Calculated properties

pyridine adsorbed on bare GaSb(110), coverage 0.63 per nm², intact | r²SCAN+rVV10 | shortest bond length between an N atom of the adsorbate and an Ga atom of the surface: 2.10 Å
water attack on cluster-modeled ScN (Sc(OH)F(H₂O)-NHSc(OH)₂(H₂O)) with Sc-N bond rupture in aqueous solution, 3 further explicit waters, in pure water, hydrolysis | r²SCAN-D4/SMD//B3LYP-D4 (remark: this method missed its lab check; the metal has fewer neighbors than in many solids, so may react far more easily than its film; the metal may hold too few waters; ωB97M-V's barriers on metals are below measured ones; forms with a further bridge, which can be much lower, were left out) | maximum Gibbs energy rise from the reactants or any minimum to a later transition state at 25 °C: 41.3 kJ/mol | per-bond log10 TST rate (rate in s⁻¹) in water alone at T = 25 °C: 5.6
Si-terminated HfSi(210) (axes b < c < a) step HfF* + H* → Hf* + HF* | rev-vdW-DF2 | length of the breaking Hf-F bond in the transition state: 2.95 Å | transition-state F–H distance for the bond being formed: 0.99 Å | transition-state imaginary-mode wavenumber with immobile slab atoms, sign dropped: 47 cm-1 | net Bader charge of the adsorbate at the transition state: 0.38 e | ZPE(TS) − ZPE(reactant state): 0.04 eV
wurtzite gallium nitride (space group P6₃mc), complex formed by an As atom occupying a N lattice site and a Be atom occupying a Ga lattice site, in its lowest form at each charge | DD-r²SCAN (remark: not checked against measurements) | relaxation volume ΔV_rel of the 0 charge state: 8.7 Å³ | formation energy sensitivity to equibiaxial tensile strain in the (001) plane for the defect with charge 0, ∂E_form/∂ε: -148 meV/% | dE_f/dε for uniaxial stress ∥ [100] (ε > 0 in tension, q = 0, min. over orientations): -61 meV/% | dE_f/dε for uniaxial stress ∥ [100] (ε > 0 in tension, q = 0, max. over orientations): -44 meV/%
Ge_3≡Ge• + Cl near the GeO₂/Ge(001) interface, 1.4 Å into the Ge from interface 2 | DFT (r2SCAN) (remark: one site in one model; the site was built around H, so may be tight; a lower structure may be missing; not checked against measurements) | Eb(Cl) at constant q = 0 (vs. free Cl atom, Eb > 0 means bound): 2.34 eV | chlorine binding energy referenced to the free atom for a Fermi level at the germanium valence band edge (positive when bound): 2.26 eV | binding energy referenced to a single Cl atom in vacuum (Fermi level midway between the Ge VBM and CBM, positive for exothermic binding): 2.13 eV | energy required to remove Cl as a free atom with EF at the bottom of the Ge conduction band: 2.00 eV
a shorted capacitor of tetragonal (P4mm) PbZr0.5Ti0.5O3 (001) between Au(001) electrodes, 16 cation planes thick, ending in (Zr,Ti)O2 below and PbO above, ordered alloy, fcc Au strained to fit the film, abrupt single-domain model, at the top electrode | TASK on r²SCAN+rVV10 geometries (remark: the same calculation in r2SCAN+rVV10 missed its lab check; sensitive to the k-mesh; includes any change in the interface's bonding) | n-type SBH difference between polarization states (away from minus toward the electrode): 1.74 eV
Ga-Zn-O in the amorphous phase (Ga:Zn at. ratio 5:1), O atom (bonded to 2 Ga and 1 Zn; 3.01 Å from the defect) at an O vacancy with one H 2.2 Å away (charge -1; as H on metal; the missing O was bonded to 2 Ga and 1 Zn; the metals nearest to the vacant site are Ga at 1.6 Å, Ga at 1.7 Å, Zn at 2.4 Å, Ga at 3.0 Å and Ga at 3.1 Å) | DFT (r2SCAN) (remark: such values missed their lab check; a learned potential made the glass; metals trap two of the electrons) | ¹⁷O QCC (C_Q): 5.20 MHz | quadrupole asymmetry parameter η: 0.18
amorphous In-Ga-Zn-O (In:Ga:Zn = 3:1:2), In atom (bonded to 6 O; 3.48 Å from the defect) at interstitial H (charge +1; as a hydroxyl; nearest metals Zn at 2.5 Å, In at 2.5 Å, In at 2.8 Å, In at 2.9 Å and Ga at 2.9 Å) | HSE06 on r²SCAN geometries (remark: such values missed their lab check, which had only other elements; a learned potential made the glass) | ¹¹⁵In nuclear quadrupole coupling constant (C_Q): 103 MHz
otherwise Cl-covered Si(001)-2×1, reaction F* + H* → HF(g) (recombinative desorption) at the two atoms of one dimer (Si-F and Si-H), 2.36 nm² cell | HSE06-D3(BJ)//r²SCAN+rVV10 with a ωB97M-V cluster correction (remark: r2SCAN+rVV10 missed its lab check on barriers; the saddle may be that of another motion) | activation energy: 2.82 eV | reverse activation energy relative to the adsorbed products: 0.14 eV | overall Ea (max. rise from any state to a later state, incl. desorption): 3.23 eV
Mo (space group Im-3m), cleavage through a sheet of Ru on Mo sites in the (100) plane, 2.52 Ru per nm² or 1 per 4 primitive cells of the plane, neutral cell, cut between atomic planes 1.58 Å apart | RPBE on rescaled r²SCAN geometries (remark: not checked against measurements; may be of another magnetic state) | relaxed W_sep (total for the two surfaces): 5.48 J m⁻²
In₂O₃ in the amorphous state, In atom (bonded to 6 O at 2.15 to 2.38 Å) (the lower in coupling of 2 such), defect-free, quenched sample 5 | r²SCAN with semicore states (remark: such values missed their lab check, which had only other elements; a learned potential made the glass) | ¹¹⁵In nuclear quadrupole coupling constant (C_Q): -188 MHz
wurtzite-phase ZnO (0001) layer between two grounded Re (0001) contacts, 8 cation planes thick, hcp Re strained to fit the film, single domain, planes counted from the interface that the polarization points away from | r²SCAN+rVV10 (remark: not checked against measurements; an interface reacted) | g(EF) for cation layer 1: 0.034 per eV per cation | g(EF) for cation layer 2: 0.0080 per eV per cation | g(EF) for cation layer 3: 0.0046 per eV per cation | g(EF) for cation layer 4: 0.0026 per eV per cation | g(EF) for cation layer 5: 0.0015 per eV per cation | g(EF) for cation layer 6: 0.0017 per eV per cation